DFT results

r2SCAN on HSE06 geometries predicts that the (N_O + Li_Zn) complex in ZnGaInO₄ [P2/m, monoclinic] (Ga and Zn ordered in rows, charge -1, spin 1/2, on the O site with 2 Ga and 2 Zn at a mean 2.03 Å, about Cs symmetry, nucleus: Li with 4 O at 1.89 to 2.03 Å, part of the defect, 2.57 Å from the atom with the most spin) has an a_iso(⁷Li) of -1.82 MHz, an axial component b of the ⁷Li hyperfine tensor (A∥ = A_iso + 2b) of 1.97 MHz, a ⁷Li quadrupolar coupling constant CQ of 0.07 MHz and a net spin within the atom's Voronoi cell of 0.008 electrons.

LAK on r2SCAN geometries gives an O atom (bonded to 2 In and 1 Ga; 3.28 Å from the defect) at an O vacancy holding one H (charge -1; as H on metal; the missing O was bonded to 2 In and 1 Ga; nearest metals In at 1.8 Å, In at 2.1 Å, Ga at 2.1 Å, In at 3.7 Å and Ga at 3.7 Å) in amorphous In-Ga oxide (In:Ga = 1:1) (remark: such values missed their lab check; a learned potential made the glass; metals trap two of the electrons, and in HSE06 such forms are almost never as stable as charge +1) a ¹⁷O quadrupole coupling constant (C_Q) of 4.78 MHz.

DD-PBE0 gives an H-occupied O vacancy in amorphous In-Zn oxide with In:Zn = 5:1 (Fermi level at the conduction band minimum, against ½O2 and ½H2) (remark: a learned potential made the glass; not checked against measurements) a standard deviation of the formation energy over sites, charge state +1 of 0.31 eV.

r2SCAN+rVV10 gives indium-doped wurtzite AlN (33.3% of cation sites) (stress-free, one quasi-random Al32In16N48 cell, lowest unconstrained path found for polarization reversal in 48 formula units) a saddle-point volume per cation site of 24.42 Å3, a c/a ratio at the transition state of 1.643 and a theoretical band gap (at the transition state) of 2.0 eV.

r²SCAN predicts that an O atom (neighbours Ga at 1.85 Å (which has 3 O), Zn at 2.01 Å (4 O), In at 2.05 Å (4 O); 2.82 Å from the defect) at an O vacancy holding one H (charge 0; as H on metal; the missing O was bonded to 2 Ga and 1 Zn; nearest metals Ga at 1.7 Å, Zn at 2.0 Å, Ga at 2.8 Å, Ga at 3.3 Å and Ga at 3.3 Å) in non-crystalline In–Ga–Zn oxide with [In]:[Ga]:[Zn] = 1:3:2 (remark: not checked against measurements; a learned potential made the glass; it may ionize in a larger cell; this form is never the stable one in HSE06) has a ¹⁷O Fermi contact term of -68.0 MHz, an oxygen-17 principal hyperfine parameter A of smallest magnitude of -46.0 MHz, an intermediate-magnitude principal value of the ¹⁷O hyperfine tensor of -47.0 MHz and a principal ¹⁷O hyperfine coupling constant of largest magnitude of -111 MHz.

r2SCAN on HSE06 geometries predicts that the (Cᵢ + As_Si) complex in Si (charge 0, spin 1/2, about Cs symmetry, nucleus: As with 1 C at 1.90 Å and 2 Si at 2.34 Å, part of the defect, 1.9 Å from the atom with the most spin) (remark: sensitive to the k-mesh; the isotropic part lacks core polarization; in a test radical the isotropic part was over 25% off the all-electron value) has a ⁷⁵As isotropic hfcc of -0.49 MHz and a ⁷⁵As anisotropic hyperfine constant b (A∥ = a + 2b) of -4.99 MHz.

rev-vdW-DF2 predicts that Al(CH₃)ClF* → Al(CH₃)Cl* + F* on the Al-terminated Al₃Ta(110) surface has an Al-F bond length in the transition state (breaking bond) of 2.56 Å, a magnitude of the imaginary frequency at the transition state in the rigid-slab approximation of 98 1/cm, a net charge on the adsorbate at the saddle point (Bader partitioning) of -1.17 e and an E_ZPE(TS) − E_ZPE(IS) of -0.02 eV.

rev-vdW-DF2 gives Mo in place of one Si atom 0.6 Å below the Si-terminated C54-TiSi2(111) surface (axes a < b < c) (remark: this method missed its lab check on pure metals; the clean surface is partly reconstructed) an E_sub (Mo replacing Si, solid Mo and Si as references) of 2.16 eV and a segregation energy ΔE_seg referenced to a like site 4.4 Å beneath the surface (negative values favour this site) of 0.52 eV.

HSE06 predicts that a two-Si-backed N dangling-bond trap near Si₃N₄ on polar-face GaN (3.3 Å into the amorphous Si3N4 from interface 2, the N face, (000-1), of GaN against Si3N4, total charge 0, reaction: N• + H2 → N-H + H) (remark: one path at one site in one model; the released atom ends up bonded, not free; not checked against measurements) has an EIS − E(DB⁰) − E(H₂, gas) of 0.38 eV and a ΔE of reaction, isolated reactants to isolated products of 0.11 eV.

rev-vdW-DF2 predicts that an ordered monolayer of the carboxylic acid C11H5F17O2 (R-COOH → RCOO* + ½ H2, R = 1H,1H,2H,2H-perfluorodecyl) on bare Cu(100) surface (3.16 molecules per nm², 1 per cell) (remark: this kind of calculation missed its lab check) has a monolayer height, measured from the uncoated surface's highest atom to the molecules' highest atom with H omitted of 14.0 Å.

r2SCAN+rVV10 gives t-phase Hf₀.₅Zr₀.₅O₂ (P42/nmc) with 6.25% Sc (cation-site basis) and 1.56% compensating O vacancies (O-site basis) (clamped to the polar phase's (111) plane at 0% biaxial strain, in its own lowest orientation, one quasi-random Hf15Zr15Sc2O63 cell) a mean atomic charge of Sc from Bader analysis of 2.12 e, a mean atomic charge of Hf from Bader analysis of 2.73 e, a mean atomic charge of Zr from Bader analysis of 2.70 e and a mean atomic charge of O from Bader analysis of -1.36 e.

LDA predicts that orthorhombic NaTaO3 [Pnma] (remark: the same calculation in r2SCAN+rVV10 missed its lab check; the soft mode is very sensitive to the pseudopotentials) has a static εr (at 0 K) of 112.

r2SCAN+rVV10 predicts that polar orthorhombic Hf₀.₅Zr₀.₅O₂ (space group 29) with cation-site Gd at 6.25% and compensating O vacancies on 1.56% of the O sublattice ((111) film at -2% biaxial strain, one quasi-random Hf15Zr15Gd2O63 cell) has a CN_eff(Gd) of 6.4, an average bond length lav of Gd of 2.278 Å, a CN_eff(Hf) of 6.7, an average bond length lav of Hf of 2.117 Å, a CN_eff(Zr) of 6.6 and an average bond length lav of Zr of 2.128 Å.

r2SCAN on HSE06 geometries gives N_O in ZnO (charge 0, spin 1/2, about Cs symmetry, nucleus: O with 4 Zn at 1.98 to 1.99 Å, 3.14 Å from the atom with the most spin) (remark: its structure isn't quite that of the measured centre) a nuclear quadrupole coupling constant of ¹⁷O of -0.85 MHz and a net spin within the atom's Voronoi cell of 0.051 electrons.

ωB97M-V//ωB97X-D3(BJ) predicts that gaseous GeMe2 (name: dimethylgermanium) (remark: a structure keeps a stray imaginary mode) has a Ge 4p character of the vertically ionized orbital of 46 %, a C 2p character of the vertically ionized orbital of 21 %, a Ge 4s character of the vertically ionized orbital of 21 %, a H 1s character of the vertically ionized orbital of 7 % and a root-mean-square radius of the orbital emptied on vertical ionisation of 1.8 Å.

r2SCAN+rVV10 predicts that a shorted capacitor of tetragonal (P4mm) BaTiO3 (001) between Ir-ended IrAl(001) electrodes (16 cation planes thick, ending in TiO2 below and BaO above, CsCl-type IrAl strained to fit the film, abrupt single-domain model, polarized away from the top interface, planes counted from the interface that the polarization points away from) (remark: not checked against measurements; the electrode is strained by up to 6.2%) has a PDOS of cation plane 7 at the Fermi level of 0.0018 per eV per cation, a PDOS of cation plane 8 at the Fermi level of 0.12 per eV per cation, a PDOS of cation plane 9 at the Fermi level of 0.0016 per eV per cation, a PDOS of cation plane 10 at the Fermi level of 0.14 per eV per cation, a PDOS of cation plane 11 at the Fermi level of 0.0023 per eV per cation and a PDOS of cation plane 12 at the Fermi level of 0.22 per eV per cation.

r2SCAN on HSE06 geometries gives the (Hᵢ + V_Ga) complex in GaAs (charge 0, spin 1, about Cs symmetry, nucleus: As with 4 Ga at 2.45 to 2.48 Å, 4.08 Å from the atom with the most spin, mean of 2 alike) (remark: the ground state is unsure) a CQ(⁷⁵As) of 13.2 MHz and a net spin within the atom's Voronoi cell of 0.045 electrons.

r2SCAN-D4//ωB97X-D3(BJ) predicts that the gas-phase dissociative ionization e⁻ + BCl2(OSiMe3) → BCl2 + OSiMe3⁺ (rearranged) + 2 e⁻ (remark: not checked against measurements) has a thermochemical threshold at 0 K of 12.28 eV.

transition-state theory on RPBE//r2SCAN+rVV10 predicts that the etch step *Hf + *NH2 + HF(g) + NH3(g) → *Hf-F + NH3(g) + NH3(g) (HF turning NH2 into NH3, with NH3 as the proton's relay) on aminated (001) surface of monoclinic HfO₂, with 3.8 bridging NH₂ and 3.8 bridging OH per nm² (1.06 nm² cell) (remark: not checked against measurements; a lower path may exist; the products lie above the transition state; the surface is metastable, as it has a lower form) has a log10 of the unimolecular rate constant in s⁻¹ at 25 °C, adsorbed state to transition state of 10.9 and a log10 of the unimolecular rate constant in s⁻¹ at 250 °C, adsorbed state to transition state of 11.5.

ωB97M-V//ωB97X-D3(BJ) predicts that the reactant complex of the gas-phase ligand exchange Ni(CH2CHCH2)Cp + Al(CH3)3 → Ni(CH3)Cp + Al(CH2CHCH2)(CH3)2 (singlet) (remark: not checked against measurements) has an enthalpy at 298 K with respect to the infinitely separated reactants of -30.5 kJ/mol.

r²SCAN predicts that oxygen interstitial (O_i) in amorphous In-Zn oxide with In:Zn = 1:2 (charge -2, as an oxide ion, with O bonded to In at 2.10 Å, In at 2.15 Å, In at 2.21 Å) (remark: a learned potential made the glass) has a highest harmonic wavenumber of the defect with the host atoms frozen of 522 1/cm and an atoms-in-molecules (AIM) charge on that oxygen atom of -1.29 e.

ωB97M-V//r2SCAN+rVV10 predicts that the reaction MoCp2H2 → MoH(C5H5)2* + H* (MoCp2H2 = bis(cyclopentadienyl)dihydridomolybdenum) on hydroxylated m-ZrO₂(1̄11) with 4.5 bridging OH/nm² (1.33 nm² cell) (remark: r2SCAN+rVV10 missed its lab check on barriers) has an energy of the transition state with respect to the separated reactants of 1.45 eV.

r2SCAN ΔSCF on r2SCAN+rVV10 geometries predicts that an O atom (in C6H14O3V; bonded to V; accepting an H bond from O) of the adsorbed product of the step O-H* + VO(OiPr)3 → O-VO(OiPr)2* + iPrOH on low-cristobalite SiO₂ (101) facet terminated by single silanols at 4.9/nm² (coverage 0.61 per nm²) (remark: its lab check passed, but had no case like this; the product may have lower forms) has an O 1s core-electron binding energy (CEBE) from the adsorbate-free substrate's vacuum level on a scale anchored to one measured line of 536.89 eV, an O 1s relative binding energy (substrate line set to zero) of -1.09 eV, an initial-state contribution to the O 1s core-level shift relative to the substrate peak of 0.39 eV and a ΔBE_final(O 1s) vs. substrate peak of -1.48 eV.

PBEsol gives polar Pca2₁ Hf₀.₅Zr₀.₅O₂ with cation-site fractions of 12.5% Sc and 12.5% Nb (stress-free, one quasi-random Hf12Zr12Sc4Nb4O64 cell, uniform polarization reversal through the tetragonal structure) (remark: not checked against measurements) a ferroelectric switching barrier of 52.7 meV per formula unit, an energy offset of the reversed-polarization state from the starting state, without dopant migration of -1.3 meV per formula unit and a half the switched polarization along c of 55.6 μC cm⁻².

r2SCAN on r2SCAN+rVV10 geometries gives a surface Mo atom (bonded to 2 H and 10 Mo, and to Se of the adsorbate; 0.1 Å above the adsorbate-free surface's top heavy atom) beside reacted H2Se (split into Se (on Mo) and 2 × H (on Mo)) on clean Mo(110) surface (coverage 0.89 per nm²) (remark: other products may be lower) a Bader atomic charge q(Mo) in the electronic ground state of 0.40 e and a Bader charge of Mo with the core hole (hole charge included) of -0.04 e.

RPBE on r2SCAN geometries predicts that Mo impurity in WN [Pm3̄m, cubic] (rich limits set by the pure elements or spontaneous vacancies, ignoring other compounds) (remark: not checked against measurements; this route is in doubt) has an equilibrium activation energy for diffusion by the interstitial mechanism, relative to its most stable site (W-rich limit) of 5.84 eV and an equilibrium activation energy for diffusion by the interstitial mechanism, relative to its most stable site (N-rich limit) of 6.31 eV.

r2SCAN+rVV10//rev-vdW-DF2 gives SiH₃SiH₂SiH₂(ads) → SiH₃SiH₂(ads) + SiH₂(ads) on ScSi(010) (Sc/Si termination, cell axes c < a < b) (remark: not checked against measurements; the program warned about an electronic state) a ΔEr (each adsorbed species calculated separately) of -0.47 eV.

RPBE on r2SCAN geometries predicts that the I2-type stacking fault in the (0001) plane of random substitutional hcp Ru₀.₆₆₇W₀.₃₃₃ (without segregation) (remark: the same calculation in r2SCAN missed its lab check) has a stacking fault energy of 265 mJ/m².

RPBE//r2SCAN+rVV10 predicts that the etch reaction InF3(s) + 2 C2H6(g) → InF(C2H5)2(g) + 2 HF(g) of bulk InF3 [R-3c] (remark: only r2SCAN+rVV10 has a lab check's verdict) has a net reaction energy per atom removed of 3.42 eV.

r2SCAN+rVV10//rev-vdW-DF2 gives CH₃C(O)CC(CH₃)O adsorbed on the Ir(111) surface (remark: the same calculation in rev-vdW-DF2 missed its lab check) a formation energy referenced to gas-phase CH₄, H₂O and H₂ of 4.67 eV.

r2SCAN+rVV10 predicts that 2-atom Nb nanocluster on ML h-BN (lowest flat-lying form) has a shortest Nb-Nb distance in the cluster of 2.15 Å, a nearest-neighbor distance to a surface N atom of 2.32 Å, a Bader charge transfer from the cluster to the support (positive when the cluster loses electrons) of 0.45 e, a Hirshfeld net spin population N↑ − N↓ of the cluster of 0.0 μ_B and a cluster–support adhesion energy, E_adh (gas-phase cluster fixed in the adsorbed geometry as reference, positive for binding) of 1.43 eV.

HSE06 gives HfP₂ [Pnma, orthorhombic] (r2SCAN structure, axes b < a < c) a ballistic conductance per unit area across the (001) plane of 0.0710 ×10¹⁵ S/m², a ballistic conductance per unit area across the (100) plane of 0.140 ×10¹⁵ S/m², a ballistic conductance per unit area across the (010) plane of 0.106 ×10¹⁵ S/m², a ballistic conductance per unit area across the (110) plane of 0.120 ×10¹⁵ S/m², a ballistic conductance per unit area across the (101) plane of 0.124 ×10¹⁵ S/m² and a ballistic conductance per unit area across the (011) plane of 0.104 ×10¹⁵ S/m².